First-principles data

Q: What does r2SCAN meta-GGA give for In$_3$AlP$_3$As (space group Cm) (+2.4% (010) biaxial strain)?
A: The mean electron effective mass is 0.09 electron masses.

Q: What does r2SCAN meta-GGA give for Sn$_3$Se$_4$ (space group C2/m) (4.5 GPa)?
A: The density of states within about 0.2 eV of the Fermi level is 0.325 states/eV per atom.

Task: estimate the vdW-DF2 result for AgI3 (space group R-3m) (at 6 GPa).
Answer: volume 35.2 Å³ per atom

Task: estimate the DD-r²SCANH result for Ba$_2$PbMoO$_6$ (space group C2/m).
Answer: calculated smallest direct gap 2.595 eV